DFT results

We ran LDA on Cd2Al3GaSe8 [C2, #5] and found that its directional harmonic mean hole mass ⟨1/m_h*⟩⁻¹ is 0.391 m_e.